Simulation summary

Within r2SCAN+U, MnB2O4 [I-4] (element: B) is found to have a field gradient Vzz at B of 0.08 10²¹ V/m², an asymmetry η of the gradient at B of 0.00, a quadrupole coupling of ¹¹B of 0.08 MHz and a quadrupole resonance frequency of ¹¹B of 0.04 MHz.